DFT results

MgRh [Pm-3m], on the lattice of MgAg; PBE+SOC (remark: doubtful); density of states within about 0.2 eV of the Fermi energy 0.847 states/eV per atom
monoclinic SnC<sub>2</sub>O<sub>6</sub> [C2]; GGA-PBEsol; average volume per atom 10 Å3/atom
cubic titanium indium nitride Ti<sub>3</sub>InN<sub>4</sub> [Pm-3m], lattice fixed to that of Hf<sub>3</sub>InN<sub>4</sub>; GGA-PBE; incompressibility 108 GPa
tetragonal barium lead titanium oxide BaPbTi<sub>2</sub>O<sub>6</sub> [P4mm]; HSE; theoretical electronic band gap 3.1 eV